Q: What does RPBE on rescaled PBEsol geometries give for atomic nitrogen adsorbed on the (110) surface of AlRu (space group #221) (unreconstructed, with the step along [1-11], on the vicinal (5 4 -1) surface with terraces 10.9 Å wide, one N per 10.3 Å of step, with N at the step, bonded to 1 Ru of the terrace, 1 Ru of the step's edge, 1 Ru of the step's foot and 1 Al of the step's foot) (remark: not checked against measurements)?
A: The energy relative to the most stable terrace site is -0.13 eV.